First-principles data

Si(100)-p(2×2) (clean, buckled dimers), C atom (bonded to 3 H and C; one of 3 alike) of intact adsorbed tBuNH2, adsorption density 0.85 nm⁻²
functional: PBEsol ΔSCF on r²SCAN+rVV10 geometries
remark: not checked against measurements
core-level C 1s binding-energy shift (relative to C bonded to 3 H and C in gaseous tBuNH2): -0.19 eV

bare Ru(0001), C atom (bonded to 3 H and C) of intact adsorbed Pt(MeCp)Me3, coverage 0.99 per nm²
functional: RPBE ΔSCF on r²SCAN+rVV10 geometries
remark: not checked against measurements; partly dissociated, with a bond stretched by over 18%; at best metastable, as a reacted form is lower
core-level C 1s binding-energy shift (relative to C bonded to 3 H and C in gaseous Pt(MeCp)Me3, after adding the adsorbate-free surface's work function): -0.89 eV

OH-terminated amorphous SiO2 (4.1 OH nm⁻²), C atom (in C6H16NSi; bonded to 3 H and C; one of 4 alike) of reacted SiH3(NiPr2) (split into C6H16NSi (on O) and H (on Si)), adsorption density 0.69 nm⁻²
functional: r²SCAN ΔSCF on r²SCAN+rVV10 geometries
remark: not checked against measurements; one small patch, and a learned potential made the glass; the surface is metastable, as it has a lower form; other products may be lower
C 1s binding energy shift relative to C bonded to 3 H and C in gas-phase SiH3(NiPr2): -0.20 eV
C 1s BE shift due to initial-state effects (ref. C bound to 3 H and C in SiH3(NiPr2) vapour): 0.57 eV
final-state contribution to the C 1s core-level shift relative to C bonded to 3 H and C in gas-phase SiH3(NiPr2): -0.77 eV

(110) surface of molybdenum with a 2×1 superstructure of oxygen in threefold hollows at half-monolayer coverage, C atom (bonded to 3 H and Si; one of 3 alike) of intact adsorbed SiMe3(OMe), adsorption density 0.89 nm⁻²
functional: RPBE ΔSCF on r²SCAN+rVV10 geometries
remark: not checked against measurements; at best metastable, as a reacted form is lower
core-level C 1s binding-energy shift (relative to C bonded to 3 H and Si in gaseous SiMe3(OMe), after adding the adsorbate-free surface's work function): -0.63 eV

bare AlN(10-10) surface, C atom (in CH3AlCl; bonded to 3 H and Al) of reacted AlMe2Cl (split into CH3AlCl (on Al and N) and CH3 (on Al)), adsorption density 1.08 nm⁻²
functional: PBEsol ΔSCF on r²SCAN+rVV10 geometries
remark: not checked against measurements; other products may be lower
C 1s binding energy shift relative to C bonded to 3 H and Al in gas-phase AlMe2Cl: -1.51 eV

bare α-Al2O3(0001), C atom (in C2H6N; bonded to 3 H and N; one of 2 alike) of reacted Ta(NMe2)5 (split into C8H24N4Ta (on Al and O) and C2H6N (on Al)), coverage 0.73 per nm²
functional: HSE06 ΔSCF on r²SCAN+rVV10 geometries
remark: not checked against measurements; other products may be lower
core-level C 1s binding-energy shift (relative to C bonded to 3 H and N in gaseous Ta(NMe2)5): -0.60 eV

β-Si3N4(0001) slab terminated by 6.0 NH2 and 6.0 NH per square nanometer of surface, C atom (in C4H14N3Zr; bonded to 3 H and N; one of 4 alike) of the adsorbed product of the step N-Zr(NMe2)3* + NH3 → N-Zr(NH2)(NMe2)2* + HNMe2 (earlier: Zr(NMe2)4 binds at N-H and loses NMe2 as HNMe2), adsorption density 0.67 nm⁻²
functional: HSE06 ΔSCF on r²SCAN+rVV10 geometries
remark: not checked against measurements; the product may have lower forms
ΔE_b(C 1s) vs. gas-phase Zr[N(CH3)2]4 (C bonded to 3 H and N): -1.81 eV

clean Ir(111) surface, C atom (bonded to 2 O and C) of intact adsorbed EtCOOH, adsorption density 0.98 nm⁻²
functional: RPBE ΔSCF on r²SCAN+rVV10 geometries
remark: not checked against measurements
C 1s binding energy shift relative to C bonded to 2 O and C in gas-phase propionic acid, after adding the work function of the adsorbate-free surface: -1.93 eV

clean (001) face of HfO2 in the monoclinic phase, C atom (in C2H3O; bonded to O and C, and to O of the surface) of reacted acetic acid (split into C2H3O (on Hf and O) and OH (on Hf)), adsorption density 0.95 nm⁻²
functional: r²SCAN ΔSCF on r²SCAN+rVV10 geometries
remark: not checked against measurements; the surface is metastable, as it has a lower form; other products may be lower; less sure, as electrons probably drifted into a level that the hole pulls down
C 1s binding energy shift relative to C bonded to 2 O and C in gas-phase AcOH: -0.31 eV
final-state contribution to the C 1s core-level shift relative to C bonded to 2 O and C in gas-phase AcOH: -2.03 eV